Calculations on Ba4Be3SiO6N2 (C2/m) (temperature: 750, phases: crystal) with r²SCAN+rVV10 yield a crystal volume V at T = 750 K from ab initio MD of 14.03 Å³/atom.